Calculations on bis(ethylcyclopentadienyl)ruthenium adsorbed on a full inhibitor layer of (tert-butyl)(dimethylamino)dimethylsilane (bound by SiMe2(tBu)(NMe2) + H* → SiC6H15* + C2H7N; 2.1 per nm²) on amorphous SiO$_2$ with 4.1 OH/nm² (supercell area of 1.45 nm²) with transition-state theory on optB88-vdW//r²SCAN+rVV10 (remark: not checked against measurements; one patch of a glass that a learned potential made; the slab has a lower form; with estimated vibrations) yield an activation energy for molecular desorption from the Arrhenius equation at 250 °C of 1.02 eV, a log10 of the first-order rate constant for molecular desorption in s⁻¹ at 150 °C of 6.1, a log10 of the first-order rate constant for molecular desorption in s⁻¹ at 250 °C of 8.4 and a log10 of the first-order rate constant for molecular desorption in s⁻¹ at 350 °C of 10.0.